We ran hybrid DFT (HSE06) on monoclinic Rb₄SnGe₃Sb₂Bi₂ in Cm and found that its theoretical Eg is 0.28 eV.

When monoclinic CuIr₂Sn₂ in C2/m is calculated with optPBE-vdW, the average volume per atom is 18.5 Å³ per atom.

We ran hybrid DFT (HSE06) on tetragonal tungsten hemiboride in I4/mcm and found that its DOS within ~0.2 eV of EF is 0.424 states/eV per atom.

When hexagonal WTiC₂ in P-6 is calculated with PET-OMat-S (machine-learned potential), the lowest zone-centre optic mode frequency (negative when imaginary) is 131.4 1/cm.